Simulation summary

Formula, Space group, Method, Result
Sr2ZnTe3, Pnma, r2SCAN+rVV10, electron mass parallel to the b-axis 0.16 m0; electron effective mass along a 0.84 m0; conduction-band effective mass along c 1.6 m0
C9H14BrNO, No. 9, r2SCAN+rVV10, electron mass parallel to the b-axis 2.3 m0; m_e* at 5° from [10−1] 3.7 m0; m_e* at 23° from [101] 12 m0